Calculated properties

- BaCuSF (P4/nmm, No. 129): r2SCAN mean on site force constant (Ba) 106 N/m, mean on site force constant (Cu) 30 N/m, mean on site force constant (S) 88 N/m, mean on site force constant (F) 68 N/m
- MnP-type RhAs: r2SCAN mean on site force constant (Rh) 134 N/m, mean on site force constant (As) 161 N/m
- CsPt2Se3 (R-3m): r²SCAN+rVV10 mean on site force constant (Cs) 26 N/m, mean on site force constant (Pt) 236 N/m, mean on site force constant (Se) 162 N/m
- Ta2Co2AlSb (I-42d, No. 122): r2SCAN mean on site force constant (Ta) 247 N/m, mean on site force constant (Co) 229 N/m, mean on site force constant (Al) 164 N/m, mean on site force constant (Sb) 244 N/m
- AgCuSe (Cmcm, No. 63): r2SCAN mean on site force constant (Ag) 59 N/m, mean on site force constant (Cu) 64 N/m, mean on site force constant (Se) 131 N/m
- Cu2HgGeSeS3 (Cm): r2SCAN mean on site force constant (Cu) 59 N/m, mean on site force constant (Hg) 65 N/m, mean on site force constant (Ge) 212 N/m, mean on site force constant (Se) 135 N/m, mean on site force constant (S) 140 N/m
- SrCu3Ti4O12 (Im-3, No. 204): r2SCAN mean on site force constant (Sr) 173 N/m, mean on site force constant (Cu) 193 N/m, mean on site force constant (Ti) 265 N/m, mean on site force constant (O) 191 N/m
- YFeTeO6 (P-31c, No. 163): r²SCAN+U mean on site force constant (Y) 177 N/m, mean on site force constant (Fe) 271 N/m, mean on site force constant (Te) 754 N/m, mean on site force constant (O) 226 N/m
- La3Ga3Al2SnO14 (P321, No. 150): r2SCAN mean on site force constant (La) 171 N/m, mean on site force constant (Ga) 361 N/m, mean on site force constant (Al) 472 N/m, mean on site force constant (Sn) 458 N/m, mean on site force constant (O) 230 N/m
- Mg2V2O7 (C2/c, No. 15): r2SCAN mean on site force constant (Mg) 171 N/m, mean on site force constant (V) 806 N/m, mean on site force constant (O) 265 N/m
- CeHf3O8 (P-1, No. 2): r2SCAN mean on site force constant (Ce) 329 N/m, mean on site force constant (Hf) 337 N/m, mean on site force constant (O) 202 N/m
- AuIr5S8 (F-43m, No. 216): r2SCAN mean on site force constant (Au) 71 N/m, mean on site force constant (Ir) 239 N/m, mean on site force constant (S) 193 N/m
- CrTaO4 (I41md, No. 109): r²SCAN+U mean on site force constant (Cr) 337 N/m, mean on site force constant (Ta) 459 N/m, mean on site force constant (O) 244 N/m
- SrAl2Se2S2 (Cccm, No. 66): r²SCAN+rVV10 mean on site force constant (Sr) 60 N/m, mean on site force constant (Al) 196 N/m, mean on site force constant (Se) 132 N/m, mean on site force constant (S) 140 N/m
- Pb2CdO2Cl2 (C2/m, No. 12): r²SCAN+rVV10 mean on site force constant (Pb) 122 N/m, mean on site force constant (Cd) 139 N/m, mean on site force constant (O) 141 N/m, mean on site force constant (Cl) 42 N/m
- BaZnSnF6 (P3, No. 143): r2SCAN mean on site force constant (Ba) 95 N/m, mean on site force constant (Zn) 176 N/m, mean on site force constant (Sn) 134 N/m, mean on site force constant (F) 78 N/m